Within DFT (r2SCAN), La<sub>6</sub>AuIn (I4/mmm, No. 139) is found to have a width of hyperbolic range of 0.00 eV and a mean interband ε2 from 800 to 2500 nm of 57.
Within DFT (r2SCAN), MgZr<sub>8</sub> (I4/mmm, No. 139) is found to have an interband ε2 (3 eV) of 15 and an interband ε2 (5 eV) of 6.4.
Within DFT (r2SCAN), LaNi<sub>6</sub>Ge<sub>4</sub> (P-6m2, No. 187) is found to have a width of hyperbolic range of 0.00 eV and a mean interband ε2 from 800 to 2500 nm of 34.
LaRuRh<sub>2</sub>Ga<sub>4</sub> (R-3m, No. 166) was studied in DFT (r2SCAN), where its states at the Fermi level equals 0.37 per eV per atom.
Sc<sub>2</sub>AuSi<sub>2</sub> (C2/m, No. 12) was studied in DFT (r2SCAN), where its bulk modulus equals 118 GPa.
Within r2SCAN+rVV10, KTl2Np3S8 (R3m) is found to have a states at Fermi level with spin-orbit coupling of 0.35 per eV per atom.
Ca5LaIn4 (P4/mmm) was studied in DFT (r2SCAN), where its plasma frequency equals 3.95 eV, its rms Fermi velocity equals 5.09 ×10⁵ m/s, its resistivity times mean free path equals 19.1 ×10⁻¹⁶ Ω m², its lowest plasma frequency equals 1.64 eV, its highest plasma frequency equals 4.69 eV and its resistivity times mean free path along best axis equals 14.1 ×10⁻¹⁶ Ω m².
Within DFT (r2SCAN), Ac<sub>2</sub>ZnRhO<sub>6</sub> (P2<sub>1</sub>/c, No. 14) is found to have a formation energy of -2.5 eV/atom.
Na<sub>2</sub>LiBi (P6<sub>3</sub>/mmc, No. 194) was studied in r2SCAN+rVV10, where its electron density of states mass equals 0.082 m_e, its effective density of conduction states at 300 K equals 5.9e+17 per cm³, its distance to the next conduction band equals 1.92 eV, its hole mass equals 0.84 m_e, its hole density of states mass equals 2.3 m_e and its effective density of valence states at 300 K equals 8.8e+19 per cm³.
Cs<sub>4</sub>BiPa<sub>3</sub>O<sub>12</sub> (Im-3m, No. 229) was studied in DFT (r2SCAN), where its electron effective mass equals 0.59 m_e.
Within DFT (r2SCAN), Pd3Ag3Au2 (Pmmm) is found to have an elastic constant (C11) of 174 GPa, an elastic constant (C12) of 118 GPa, an elastic constant (C13) of 136 GPa, an elastic constant (C22) of 175 GPa, an elastic constant (C23) of 132 GPa and an elastic constant (C33) of 169 GPa.
Within r2SCAN+rVV10, Tl3PaU3S8 (R-3m) is found to have a site moments (Pa) of 0.97 μB and a site moments (U) of 2.51 μB.
Within DFT (r2SCAN), MnCuZn<sub>4</sub> (P4/mmm, No. 123) is found to have a site moments (Mn) of 3.82 μB.
Within r2SCAN+rVV10, InSn<sub>2</sub>Te<sub>4</sub> (I-42d, No. 122) is found to have a volume of 34 Å³/atom.
Nb2FePdSn2 (I-42d) was studied in DFT (r2SCAN), where its electrons per atom (filled shells, Sn 5s) equals 1.3, its band centre from the valence band top (filled shells, Sn 5s) equals -7.90 eV, its electrons per atom (filled shells, Sn 5p) equals 2.9 and its band centre from the valence band top (filled shells, Sn 5p) equals -2.82 eV.
Within r2SCAN+rVV10, La2BiCuSe5 (Cmc21) is found to have a distance to the next valence band of 0.08 eV.